DFT results

1. Si-N bond breaking by acid hydrolysis (H3O⁺ in water, Si3N4 cluster model SiF3-NHSi(NH2)3), microsolvated by 3 extra waters, 1 mol/L etchant, associative route: ωB97M-V/SMD//B3LYP-D4 (remark: this method missed its lab check) ΔG_TS4 relative to the sum of the isolated reactants (Si-N scission, T = 25 °C) -24.2 kJ/mol, free energy of the product complex with respect to the isolated reactants at 25 °C -64.4 kJ/mol
2. the aqueous cleavage of the Si-N bond of Si(NH2)F2-N(SiH3)2 (a cluster model of silicon nitride) by H2PO4⁻, 3 further explicit waters, etchant at 1 mol/L, associative path: ωB97M-V/SMD//B3LYP-D4 (remark: this method missed its lab check; in ωB97M-V/SMD it lies below a neighboring minimum, so is no barrier from that side) ΔG(isolated reactants → H-transfer TS4) at 25 °C -36.1 kJ/mol
3. hydrolysis of the Si–O bond in the SiO2 cluster model SiF3-OSi(OH)3 by H2O in aqueous solution, model with 4 extra explicit waters, reacting associatively in pure water: PBE0-D3(BJ)/SMD//B3LYP-D4 (remark: this method missed its lab check) ΔG_TS4 relative to the sum of the isolated reactants (Si-O scission, T = 25 °C) 38.4 kJ/mol, free energy of the product complex with respect to the isolated reactants at 25 °C 14.6 kJ/mol
4. cleavage of the Si–Si bond in the Si cluster model SiH2F-SiH3 by aqueous NH2O⁻, microsolvated by 3 extra waters, 1 mol/L etchant, associative route: PBE0-D3(BJ)/SMD//B3LYP-D4 (remark: this method missed its lab check) ΔG(isolated reactants → H-transfer TS4) at 25 °C -5.6 kJ/mol, free energy of the product complex with respect to the isolated reactants at 25 °C -120.7 kJ/mol
5. aqueous cleavage of the Si-O bond of the silicon oxynitride cluster model Si(NH2)(OH)2-OSiH3 by OH⁻ with N(CH3)4⁺, extra explicit H2O: 3, etchant: 1 mol/L, preassociated, mechanism: associative: ωB97M-V/C-PCM//B3LYP-D4 (remark: this method missed its lab check) ΔG_TS4 relative to the sum of the isolated reactants (Si-O scission, T = 25 °C) 27.7 kJ/mol, free energy of the product complex with respect to the isolated reactants at 25 °C -25.8 kJ/mol
6. aqueous F⁻-induced Si–Si bond cleavage in SiF3–SiF3, a cluster model for silicon, microsolvated by 3 extra waters, 1 mol/L etchant, associative route: r²SCAN-D4/SMD//B3LYP-D4 (remark: this method missed its lab check; in ωB97M-V/SMD it lies below a neighboring minimum, so is no barrier from that side) ΔG(isolated reactants → H-transfer TS4) at 25 °C -50.5 kJ/mol, Gibbs energy of the fifth transition state relative to the separated reactants (Si-O forms and 2 H transfers, 25 °C) -47.6 kJ/mol
7. acid hydrolysis of the Ge–N bond by aqueous H3O⁺ in the GeF3-NH2 cluster model of an oxidized germanium nitride surface, microsolvated by 3 extra waters, 1 mol/L etchant, associative route: r²SCAN-D4/SMD//B3LYP-D4 (remark: this method missed its lab check) free energy of the fourth TS referenced to the isolated reactants, Ge-N breaking, 2 H transferred, T = 25 °C 23.1 kJ/mol, free energy of the product complex with respect to the isolated reactants at 25 °C -73.4 kJ/mol
8. H3O⁺-assisted cleavage of the Si–N bond of Si(NH2)F2-NHSiH3 (a Si3N4 model cluster) by H3PO4 in water, extra explicit H2O: 3, etchant: 1 mol/L, preassociated, mechanism: associative: PBE0-D3(BJ)/SMD//B3LYP-D4 (remark: this method missed its lab check; in ωB97M-V/SMD it lies below a neighboring minimum, so is no barrier from that side) ΔG(isolated reactants → H-transfer TS4) at 25 °C -73.4 kJ/mol
9. wet chemical oxidation of the Cd-S bond in CdS (cluster model Cd(OH)(H2O)2-SH) by aqueous Br2, 3 more waters included explicitly, 1 mol dm⁻³ etchant, oxidation proceeds stepwise: PBE0-D3(BJ)/SMD//B3LYP-D4 (remark: this method missed its lab check; includes the metal's uptake of water; the metal may hold too few waters) Gibbs energy of the fourth transition state relative to the separated reactants (Cd-O forms and Cd-S breaks, 25 °C) -123.8 kJ/mol, free energy of the product complex with respect to the isolated reactants at 25 °C -161.8 kJ/mol
10. the aqueous cleavage of the Si-O bond of SiF3-OSi(OH)3 (a cluster model of SiO2) by HF, 4 further explicit waters, etchant at 1 mol/L, associative path: LC-ωPBE-D3(BJ)/SMD//B3LYP-D4 (remark: this method missed its lab check) ΔG_TS4 relative to the sum of the isolated reactants (Si-O scission, T = 25 °C) 15.4 kJ/mol, free energy of the product complex with respect to the isolated reactants at 25 °C 3.7 kJ/mol
11. cleavage of the Si–N bond by HF in water for the SiF3-N(CH3)SiH3 cluster model of SiCN, microsolvated by 3 extra waters, 1 mol/L etchant, associative route: LC-ωPBE-D3(BJ)/SMD//B3LYP-D4 (remark: this method missed its lab check) ΔG‡ of TS4 measured from the separated reactants at 25 °C (Si–N scission and H transfer) -3.8 kJ/mol, free energy of the product complex with respect to the isolated reactants at 25 °C -76.6 kJ/mol
12. aqueous cleavage of the Si-Si bond of Si(OSiH3)2(SiH3)-SiH3 (a cluster model of silicon under its native oxide) by F⁻, microsolvated by 3 extra waters, 1 mol/L etchant, associative route: ωB97M-V/SMD//B3LYP-D4 (remark: this method missed its lab check; in ωB97M-V/SMD it lies below a neighboring minimum, so is no barrier from that side) ΔG(isolated reactants → H-transfer TS4) at 25 °C 48.7 kJ/mol